| formula | symmetry | system | theory | remark | result |
|---|---|---|---|---|---|
| BeSiAsP | #9 | - | r2SCAN+rVV10 | - | volume 17.6 Å³ per atom |
| Li2SbSe3 | P-1 | (101) surface | r²SCAN | - | surface energy 0.23 J/m² |
| NbNiSi | Pnma | - | r²SCAN | - | bulk modulus 222 GPa |
| Co₂Mn₃O₈ | #31 | (001) surface plane | r²SCAN | may be polar | surface energy 0.87 J/m² |